DFT results

Crystal  Space group  Case  Functional  Calculated largest energy gap near the Fermi level [eV]  Calculated energy separation between the highest filled and lowest empty states [eV]
GaAl6P6As  R3m  neutral As-on-P antisite (site 6 of 6), 42-atom cell  SOGGA  1.115  1.115